Simulation summary

The (001) surface of rock-salt YN in Fm-3m (9.7 Å film) was studied in RPBE (remark: doubtful: it includes the strain energy of another functional's geometry), where its surface energy γ equals 0.80 J m-2.
Within MEAM (force field), the (010) MnFe₃ surface in Cmmm, #65 (slab thickness = 7.9 Å) is found to have a surface energy γ of 2.14 J m-2.
Hg₃ZnCdSeTe₄ in Cm, #8 was studied in PBEsol, where its volume equals 32.7 Å³ per atom.
Fe₅CoPt₂Ni₂ in Pmm2, #25 was studied in r2SCAN (remark: doubtful: it includes the strain energy of another functional's geometry), where its formation energy from the elements equals -0.14 eV per atom.
Within PBEsol, NbWC in P3m1, #156 (remark: without LO-TO splitting) is found to have a highest phonon wavenumber at q = 0 (without LO–TO splitting) of 669 cm-1.
LaB₂O₄Cl in P1̄, #2 was studied in MACE-MPA-0 (machine-learned potential), where its formation energy from the elements equals -2.88 eV per atom.
A two-dimensional (2D) nanosheet of HfSeTe in P3̄m1, #164 (1 ML) was studied in r2SCAN (remark: doubtful), where its WF equals 4.79 eV.
Cs₂SnBr₂ClI₃ in Fmm2, #42 was studied in PBE, where its electron band mass equals 0.36 m_0.